formula & space group & case & measured & method & n(0) (IPA) & zero-frequency birefringence at the independent-particle level \\
\hline
CaAuCl$_3$ & P2/m & gap: HSE06, wavelength: 589, thickness: 500 & - & r2SCAN+rVV10 with independent particles and HSE06's gap, at long wavelengths & 1.77 & 0.174 \\
NaBe$_2$(BO$_3$)F$_2$ & Cc & gap: HSE06, wavelength: 589, thickness: 500 & - & r2SCAN+rVV10 with independent particles and HSE06's gap, at long wavelengths & 1.38 & 0.039 \\
CsPdPtSe$_3$ & C2/m & gap: own, wavelength: 589, thickness: 500 & - & r2SCAN+rVV10 with independent particles and r2SCAN+rVV10's gap, at long wavelengths & 3.45 & 1.008 \\
Na$_2$HfF$_6$ & P$\bar{3}$1m & gap: HSE06, wavelength: 589, thickness: 500 & - & r2SCAN with independent particles and HSE06's gap, at long wavelengths & 1.43 & 0.003 \\
Rb$_2$Te$_2$ & Pbam & gap: HSE06, wavelength: 500, thickness: 500 & - & r2SCAN+rVV10 with independent particles and HSE06's gap, at long wavelengths & 2.38 & 0.659 \\
CaC$_4$O$_4$ & C2/m & gap: HSE06, wavelength: 589, thickness: 500 & - & r2SCAN with independent particles and HSE06's gap, at long wavelengths & 1.81 & 0.500 \\
CsZnAs & Imma & gap: HSE06, wavelength: 589, thickness: 500 & - & r2SCAN with independent particles and HSE06's gap, at long wavelengths & 2.53 & 0.683 \\
Rb2ZnO2 & I4/mmm & gap: HSE06, wavelength: 291, thickness: 500 & - & r2SCAN+rVV10 with independent particles and HSE06's gap, at long wavelengths & 1.70 & 0.180 \\
Ba$_3$SnH$_2$ & Cmcm & gap: G0W0, wavelength: 1064, thickness: 500 & - & r2SCAN with independent particles and G0W0's gap, at long wavelengths & 3.41 & 0.166 \\
Ge$_3$SbTe$_4$I & P3m1 & gap: own, wavelength: 589, thickness: 500 & - & r2SCAN+rVV10 with independent particles and r2SCAN+rVV10's gap, at long wavelengths & 6.06 & 0.885 \\
SnS & P6$_3$mc & gap: own, wavelength: 589, thickness: 500 & SnS (orthorhombic): refractive index 3.6 (single crystal, infrared, extrapolated to zero wavelength, excluding lattice and free-carrier parts, infrared reflection) & r2SCAN+rVV10 with independent particles and r2SCAN+rVV10's gap, at long wavelengths & 3.63 & 0.291 \\
KNaB10C2 & I4mm & gap: G0W0, wavelength: 1550, thickness: 500 & - & r2SCAN with independent particles and G0W0's gap, at long wavelengths & 2.35 & 0.063 \\
BaNb$_2$WSe$_6$ & P$\bar{6}$ & gap: own, wavelength: 589, thickness: 500 & - & r2SCAN with independent particles and r2SCAN's gap, at long wavelengths & 3.31 & 0.692 \\
zincite (ZnO) & - & gap: G0W0, wavelength: 589, thickness: 500 & refractive index 2.02 (average, white pigment), size of the birefringence 0.016 (zincite, at 589 nm, uniaxial positive) & r2SCAN with independent particles and G0W0's gap, at long wavelengths & 1.91 & 0.010 \\
Li2HgSiTe4 & I-42m & gap: HSE06, wavelength: 2000, thickness: 500 & - & r2SCAN+rVV10 with independent particles and HSE06's gap, at long wavelengths & 2.75 & 0.142 \\
K$_3$CuAg$_2$As$_2$ & C2/m & gap: HSE06, wavelength: 589, thickness: 500 & - & r2SCAN with independent particles and HSE06's gap, at long wavelengths & 2.72 & 0.128 \\